a proton bound to O at the head-to-tail 90° domain wall on (101) in tetragonal PbTiO3, charge +1, defect at (0, 0.5, 0.5) of the non-polar parent's cell, one defect per 89 Å² of wall by PBEsol on r2SCAN+rVV10 geometries (remark: not checked against measurements; a lower bound) => intrinsic domain-wall motion barrier (no defect) for the same wall area 0.047 eV
N in place of O at the 180° domain wall on (010) in polar orthorhombic (Pca21) Hf0.5Zr0.5O2, with the tetragonal pattern kept and the polar layers in register, cations ordered in planes that alternate along c, at -1% biaxial strain across the polar axis, charge -1, defect at (0.25, 0.75, 0.25) of the non-polar parent's cell, 3-fold O site, one defect per 53 Å² of wall, wall moving with oxygen staying in its cation tetrahedron by HSE06 on r2SCAN+rVV10 geometries (remark: not checked against measurements) => intrinsic domain-wall motion barrier (no defect) for the same wall area 0.094 eV
(112̄0) 180° domain wall decorated with a nitrogen vacancy in wurtzite GaN, the armchair inversion boundary, charge +1, one defect per 114 Å² of wall, wall moving held flat by HSE06 on r2SCAN+rVV10 geometries (remark: not checked against measurements) => intrinsic domain-wall motion barrier (no defect) for the same wall area 2.262 eV
Ta replacing Hf together with N replacing O, at the 180° domain wall on (010) in polar orthorhombic HfO₂ (Pca2₁), with the tetragonal pattern kept and the polar layers in register, charge 0, defect at (0, 0, 0) and (0.25, -0.25, 0.25) of the non-polar parent's cell, 3-fold O site, one defect per 53 Å² of wall, wall moving with oxygen staying in its cation tetrahedron by LDA on r2SCAN+rVV10 geometries (remark: not checked against measurements; may be far too low, as this method favours a form midway through the step) => intrinsic domain-wall motion barrier (no defect) for the same wall area 0.191 eV
Al-for-Zr substitution at the (100)-plane 180° ferroelectric domain wall in o-phase (Pca2_1) ZrO₂, with the tetragonal pattern kept and the polar layers in register, charge -1, defect at (0, 0, 0) of the non-polar parent's cell, one defect per 51 Å² of wall, wall moving with oxygen staying in its cation tetrahedron by r2SCAN+rVV10 (remark: not checked against measurements; depends on the cell's width) => intrinsic domain-wall motion barrier (no defect) for the same wall area 0.171 eV
paired La_Zr and V_O at the 180° DW on (100) in o-ZrO₂ (Pca2_1), with the tetragonal pattern reversed and the polar layers in register, charge +1, defect at (0, 0, 0) and (-0.25, -0.25, 0.25) of the non-polar parent's cell, 3-fold O site, one defect per 51 Å² of wall, wall moving with oxygen crossing the cation plane by r2SCAN on r2SCAN+rVV10 geometries (remark: not checked against measurements) => intrinsic domain-wall motion barrier (no defect) for the same wall area 0.071 eV
Si-for-Hf substitution at the (010)-plane 180° ferroelectric domain wall in o-phase (Pca2_1) Hf₀.₅Zr₀.₅O₂, with the tetragonal pattern reversed and the polar layers in register, which is locally Pbca, cations ordered in planes that alternate along c, at +1% biaxial strain across the polar axis, charge 0, defect at (0, 0, 0) of the non-polar parent's cell, one defect per 53 Å² of wall, wall moving with oxygen crossing the cation plane by r2SCAN+rVV10 (remark: not checked against measurements) => intrinsic domain-wall motion barrier (no defect) for the same wall area 0.780 eV